First-principles data

- gaseous CF2=CH, name: 2,2-difluorovinyl radical: binary-encounter-Bethe (BEB) theory on Hartree-Fock orbitals with an ωB97M-V threshold (remark: not checked against measurements) total electron-impact ionization cross section at 100 eV 5.31 Å², total electron-impact ionization cross section at 200 eV 4.73 Å², total electron-impact ionization cross section at 500 eV 3.05 Å², total electron-impact ionization cross section at 1000 eV 1.92 Å²